| Formula | Space group | System | Theory | Remark | Result |
|---|---|---|---|---|---|
| O2(ads) → 2 O(ads) on the Ru(10-15) surface with a preadsorbed dmpd coverage of 1.2 nm⁻² | - | 1.69 nm² cell, dmpd: 2,4-dimethylpentadienyl | rev-vdW-DF2 | not checked against measurements; an adsorbed state may be short-lived; it may split as it lands | reaction energy (each species adsorbed separately) -3.53 eV |
| 2H-AlN | - | Ca_{Al}-Ca_{Al} associate, charge 0, spin 1, about C1 symmetry, nucleus: Ca with 4 N at 2.18 to 2.25 Å, part of the defect, 2.21 Å from the atom with the most spin | DFT-HSE06 | the isotropic part lacks core polarization | isotropic ⁴³Ca hyperfine coupling a -8.61 MHz; axial ⁴³Ca hyperfine coupling b (A∥ = a + 2b) -4.05 MHz |
| RuCl2(CO)3* on Al-terminated RuAl(100) precovered by CH3CH(CH2)CH3* at 1.9 nm⁻² | - | 1.07 nm² of surface per periodic cell | optB88-vdW//rev-vdW-DF2 | the same calculation in rev-vdW-DF2 missed its lab check on clean surfaces; it may split as it lands; an adsorbed state may be short-lived | change in adsorption energy from the clean surface (positive if weaker) -0.04 eV |
| monoclinic HfO2 | P21/c | Si on Hf's site next to Sn on Hf's site, in its lowest form at each charge | DD-r2SCAN | not checked against measurements | relaxation volume (charge -2, Fermi level at the valence band top) 15.7 Å³; relaxation volume (charge -2, Fermi level at the conduction band bottom) 13.2 Å³; slope of the formation energy with tensile biaxial strain in the (001) plane (charge -2, Fermi level at the valence band top) -202 meV/%; slope of the formation energy with tensile strain under uniaxial stress along [100] (charge -2, Fermi level at the valence band top) -242 meV/% |